First-principles data

[rVV10] 1T-stannic selenide: maximum zone-centre vibrational frequency of the computational cell = 221.3 cm^-1
[PET-OMat-S (machine-learned potential)] orthorhombic ordered Al0.5In0.25Ga0.25Te (I222, No. 23): maximum zone-centre vibrational frequency of the computational cell = 286.9 cm^-1
[PBEsol] tetragonal ordered AlAs0.5P0.5 (P-4m2, No. 115): maximum zone-centre vibrational frequency of the computational cell = 412.8 cm^-1, formation energy referenced to the F-43m phases of AlAs and AlP = 6.867 meV/atom
[PET-OMAD-S (machine-learned potential)] monoclinic ordered Al0.75Ga0.25N (Cm, No. 8): maximum zone-centre vibrational frequency of the computational cell = 704.7 cm^-1